Calculated properties

According to r²SCAN+rVV10, YSiTe3 (P-31m, No. 162) (600 K) has a cubic forces at classical thermal displacements percent of harmonic of 26, a four phonon percent of heat carrying phonons scattering of 14 and a tunnelling percent of conductivity of 6.

According to r2SCAN, FeTh2S5 (C2/c, No. 15) (300 K) has a cubic forces at classical thermal displacements percent of harmonic of 16, a four phonon percent of heat carrying phonons scattering of 5 and a tunnelling percent of conductivity of 12.

According to r2SCAN, BaNd2PtO5 (P4/mbm, No. 127) (600 K) has a cubic forces at classical thermal displacements percent of harmonic of 22, a four phonon percent of heat carrying phonons scattering of 19 and a tunnelling percent of conductivity of 32.

At the r2SCAN level, Ce2Ac2O7 (Fd-3m) (at 300 K) shows a cubic forces at classical thermal displacements percent of harmonic of 14, a four phonon percent of heat carrying phonons scattering of 6 and a tunnelling percent of conductivity of 11.